First-principles data

| Formula | Symmetry | Functional | net magnetization [μB per atom] |
|---|---|---|---|
| Ba2Sc3Sn4 | #14 | r2SCAN meta-GGA | 0.10 |